Calculated properties

Compound & Space group & Case & Theory & Remark & Result \\
\hline
Cr8Co6PdPt & P2/m & on the lattice of Ti8Co6PdPt & PBEsol & - & bulk modulus 123 GPa \\
orthorhombic NiSi (nickel monosilicide) & Pmmn, no. 59 & - & LAK & - & density of states within about 0.2 eV of the Fermi level 0.253 states/eV per atom; mean Fermi velocity 6.126 10⁵ m/s \\
trigonal Sn₆Pd₅Au & P3̄m1, no. 164 & - & PBEsol & - & density of states within about 0.4 eV of the Fermi level 0.401 states/eV per atom \\
tetragonal PdFe₂B₂ & P4/mbm, no. 127 & - & r2SCAN & doubtful & formation energy -0.06 eV per atom \\
LaAgBiF & P4/nmm & - & r2SCAN & doubtful & lattice constant c 9.358 Å \\
orthorhombic GaIn₄AsSb₄ & Imm2, no. 44 & (001)-plane biaxial strain: +0.8% & r2SCAN & - & mean in-plane stress, positive in tension 0.510 GPa \\
orthorhombic AlYBaO₄ & Imma, no. 74 & - & SevenNet-0 (machine-learned potential) & - & bulk modulus 99 GPa \\
Ti3Co2Ga3 & P-62m & - & PBEsol+DMFT & - & largest lasting moment of a d shell in the paramagnet 0.139 μB; largest instantaneous moment of a d shell 1.614 μB; mass enhancement of the quasiparticles 1.250 \\
4Hc-tantalum(IV) selenide & - & +4.5% [112̄0]/[0001] shear strain & r2SCAN+D3(BJ) & - & density of states within about 0.4 eV of the Fermi level 0.636 states/eV per atom; energy relative to the unstrained cell 1.659 meV/atom; shear stress 0.508 GPa \\
monoclinic SrBaNa₂B₂O₆ & Cm, no. 8 & (100)-plane biaxial strain: -2% & PBEsol & - & volume 12.4 Å³ per atom \\
tetragonal RhFe₃Hf₄ & P4/mmm, no. 123 & - & PBEsol & - & elastic Debye temperature 303.9 K \\
hexagonal AgH (silver monohydride) & P6₃mc, no. 186 & - & optB88-vdW & - & volume 11.8 Å³ per atom \\
MoFeIrGe & R3m & - & PBEsol & - & volume 13.5 Å³ per atom \\
HfWMn4 & F-43m & +4.5% uniaxial strain along [111] & r2SCAN & - & volume 13.1 Å³ per atom \\
tetragonal Rb₂SbSeCl₅ & I4mm, no. 107 & +2.25% [110]/[001] shear strain & LDA & - & energy relative to the unstrained cell -0.124 meV/atom; shear stress 0.217 GPa \\
tetragonal Sc₂GeO₂ & I4/mmm, no. 139 & - & MACE-MPA-0 (machine-learned potential) & - & elastic constant C44 8.69 GPa; Poisson's ratio (Hill average) 0.297 \\